When Sr2Pt3ZnGe4 [P-4m2, No. 115] is calculated with optB88-vdW, the DOS within ~0.4 eV of E_F is 0.435 states/eV per atom.
We ran BEEF-vdW on a neutral In_Ag center (5-fold site) in La2Ag3Zn4In [P-4m2, No. 115] (supercell of 30 atoms) and found that its DOS within ~0.4 eV of E_F is 0.693 states/eV per atom.
When Fr2KCdF6 [I4/m, No. 87] is calculated with r2SCAN+SOC, the DOS within ~0.4 eV of E_F is 0.636 states/eV per atom.
We ran HSE on a Lu_La center (10-fold site) in La3Pt2 [R-3, No. 148] (1 of 18 replaced) and found that its DOS within ~0.4 eV of E_F is 0.780 states/eV per atom.